First-principles data

| Formula | System | Method | Remark | C_Q (e²qQ/h) of ⁷¹Ga [MHz] |
|---|---|---|---|---|
| amorphous Ga-Zn mixed oxide with a molar Ga-to-Zn ratio of 1:1 | Ga atom (bonded to 4 O; to 5 O without the defect; 3.83 Å from the defect) at interstitial H (charge -1; as a hydroxyl; nearest metals Ga at 2.4 Å, Zn at 2.5 Å, Zn at 2.5 Å, Ga at 2.8 Å and Ga at 3.0 Å) | LAK on r2SCAN geometries | such values missed their lab check; a learned potential made the glass; metals trap two of the electrons; the sign means little, as η is near 1 | 16.6 |